First-principles data

At the HSE06 level, Ba3Sr3ZrO8 (C2/m) shows a mean atomic volume of 19.1 Å³/atom.

At the r²SCAN0 level, B substituting for C in KCN6O2 (P-1) (1 in 4) shows a calculated energy of the lowest unoccupied state relative to the highest occupied state of 2.622 eV, a net spin magnetisation per cell of 1 μ_B and a highest spin moment of any atom of 0.203 μ_B.

According to optB88-vdW, a neutral Sn-on-Cu antisite (next to 1 Au, 2 Cu and 5 Sn) in AuCu6Sn5 (Pm) (24-atom cell, from the pure elements) (remark: doubtful: it includes the strain energy of another functional's geometry) has a formation energy E_f of 1.33 eV.

At the r²SCAN+D4 level, a neutral Sr vacancy in BaSrSiO4 (P21/m) (28-atom cell) shows a net spin magnetisation per cell of 2 μ_B and a highest spin moment of any atom of 0.553 μ_B.

According to rigid-ion Morse (force field), the (001) surface of Ca2MgO3 (Immm) (9.8 Å film) has a specific surface energy of 1.51 J m⁻².

According to rVV10, Pt3NiO8 (R-3m) has a mean atomic volume of 11.9 Å³/atom.

At the PBEsol level, Pd4 Pt5 Rh1 (P4/mmm) (remark: without LO-TO splitting) shows a maximum zone-center phonon frequency (no LO-TO splitting) of 220 cm-1.

According to LDA, Be1 Hg1 S3 Zn1(100) (Imm2) (7.4 Å film) has an ionisation energy of 5.70 eV.